Computed values

[r2SCAN] Li₄MoO₅ in P1̄, #2: effective mass of holes at an angle of 7° to [101] = 2.6 m_0, effective mass of holes at an angle of 16° to [110] = 3.2 m_0, effective mass of holes at an angle of 31° to [011] = 14 m_0
[r²SCAN+rVV10] Tl2PdI2Br2 in Pmm2: hole eff. mass (a direction) = 0.38 m_0, b-axis hole mass mh,b = 0.69 m_0, hole eff. mass (c direction) = 0.69 m_0
[r²SCAN+U] SrMgMn(PO₄)₂ in P1̄, #2: hole mass mh at 5° off the b-axis = 30 m_0
[r2SCAN] Ca2V2O7 in P-1: mh* (30° from a*) = 5.4 m_0, effective mass of holes at 36° to the ac-plane normal = 9.2 m_0, mh* (28° from c) = 13 m_0
[r2SCAN] PrAlH₆ in R3̄m, #166: m* of holes parallel to the (001) plane = 0.77 m_0, hole eff. mass (c direction) = 0.88 m_0
[r2SCAN] CuVF₆ in I4/mmm, #139: m* of holes parallel to the (001) plane = 4.2 m_0
[r2SCAN] RaMnPoO₆ in P312, #149: m* of holes parallel to the (001) plane = 25 m_0, hole eff. mass (c direction) = 20 m_0
[r²SCAN+U] Li₅CrF₈ in Cmmm, #65: hole eff. mass (a direction) = 13 m_0
[r2SCAN] Li₃Sc₂TiS₆ in C2/m, #12: b-axis hole mass mh,b = 1.3 m_0, effective mass of holes at an angle of 9° to [101] = 14 m_0, effective mass of holes at an angle of 9° to [101̄] = 38 m_0
[r²SCAN+U] Al₂CrF₉ in P3̄m1, #164: m* of holes parallel to the (001) plane = 6.7 m_0
[r²SCAN+rVV10] CsRb₃K₂As₂ in P3m1, #156: m* of holes parallel to the (001) plane = 2.4 m_0, hole eff. mass (c direction) = 3.1 m_0
[r2SCAN] MnGa2Se4 in I-4: m* of holes parallel to the (001) plane = 1.9 m_0, hole eff. mass (c direction) = 1.5 m_0
[r2SCAN] KIrTeO₆ in Imma, #74: hole eff. mass (a direction) = 2.4 m_0, hole eff. mass (c direction) = 2.8 m_0, b-axis hole mass mh,b = 4.6 m_0
[r2SCAN] Ca2GdRuO6 in Pc: b-axis hole mass mh,b = 3.1 m_0, effective mass of holes at 8° to the a-axis = 4.2 m_0, hole effective mass at 8° from the c* axis = 12 m_0
[r2SCAN] NbO₂F in Cc, #9: mh* (4° from a*) = 1.9 m_0, b-axis hole mass mh,b = 2.8 m_0, mh* (4° from c) = 3.1 m_0
[r²SCAN+rVV10] Cs₂ThS₃ in C2/m, #12: effective mass of holes at 14° to the a-axis = 0.96 m_0, b-axis hole mass mh,b = 1.6 m_0, hole effective mass at 14° from the c* axis = 5.1 m_0
[r²SCAN+rVV10] ordered Mg₀.₅Cd₀.₅Te in R3m, #160: m* of holes parallel to the (001) plane = 0.51 m_0, hole eff. mass (c direction) = 2.1 m_0
[r2SCAN] olivine-type Tm₂ZnS₄: hole eff. mass (a direction) = 0.55 m_0, b-axis hole mass mh,b = 0.95 m_0, hole eff. mass (c direction) = 1.1 m_0
[r²SCAN+rVV10] K₂CaZrSe₄ in P2/m, #10: b-axis hole mass mh,b = 0.26 m_0, hole eff. mass (a direction) = 0.88 m_0, hole effective mass perpendicular to the ab plane = 2.8 m_0
[r²SCAN+U] BaSr₃Mn₄O₁₂ in P6̄m2, #187: m* of holes parallel to the (001) plane = 1.7 m_0, hole eff. mass (c direction) = 3.2 m_0
[r2SCAN] BiMgF5 in P21/c: hole eff. mass (c direction) = 3.0 m_0, effective hole mass mh along the reciprocal axis a* = 17 m_0, b-axis hole mass mh,b = 17 m_0
[r²SCAN+rVV10] TlZnRuCl₆ in P312, #149: m* of holes parallel to the (001) plane = 6.4 m_0
[r²SCAN+rVV10] C₁₄H₁₉BrO₄ in P2₁, #4: hole eff. mass (c direction) = 1.5 m_0
[r2SCAN] CeAgOTe in P4/nmm: hole eff. mass (c direction) = 37 m_0